Relaxed structures from a DFT study of a free-standing (001) film of 6 cation layers cut from polar orthorhombic (Pca21) Hf0.5Zr0.5O2; polar axis c, Hf and Zr in alternate planes, with 2 H2O taken up on each face and 1 × (H⁺ taken off on the positive face and H⁺ added on the negative face) per 26 Å² cell

They can include metastable forms, forms that only their symmetry keeps from distorting, and reference structures, such as a clean host or a free molecule. Many lattices were held, and may come from another functional. Learned potentials proposed many of the starting structures, and made any amorphous part.

A film (8 H, 6 Hf, 28 O and 6 Zr atoms), relaxed in r2SCAN+rVV10:
48
Lattice="5.0381 0 0 -0.0016 5.2489 0 0 0 31.3" pbc="T T F"
H 2.456 1.129 7.001
O 2.186 1.376 7.89
H 1.033 2.56 8.123
O 2.898 4.031 8.06
H 4.044 5.158 8.236
O 4.686 0.614 8.562
O 0.475 3.185 8.649
Zr 3.619 2.471 9.154
Hf 1.477 4.987 9.163
O 2.318 1.205 10.395
O 2.724 3.836 10.52
O 0.367 4.55 11.042
O 4.626 1.937 11.099
Hf 3.708 0.161 11.719
Zr 1.312 2.773 11.727
O 2.315 1.359 12.976
O 2.734 4.016 13.009
O 4.684 0.668 13.572
O 0.393 3.296 13.61
Zr 3.69 2.448 14.232
Hf 1.361 5.068 14.247
O 2.312 1.215 15.519
O 2.725 3.86 15.531
O 4.653 1.929 16.115
O 0.358 4.561 16.097
Hf 3.686 0.163 16.773
Zr 1.342 2.784 16.763
O 2.323 1.382 18.069
O 2.722 4.031 18.065
O 4.69 0.683 18.6
O 0.378 3.308 18.618
Zr 3.713 2.454 19.298
Hf 1.335 5.074 19.304
O 2.273 1.215 20.629
O 2.721 3.851 20.603
O 4.683 1.865 21.127
O 0.262 4.474 21.062
Hf 3.664 0.17 21.84
Zr 1.332 2.814 21.795
O 2.725 1.762 23.116
O 2.267 4.381 23.051
H 1.536 4.94 23.387
H 4.155 2.596 23.476
O 4.927 0.193 23.569
O 0.031 2.939 23.661
H 4.96 3.926 23.857
H 2.356 1.583 23.986
H 4.677 0.762 24.299
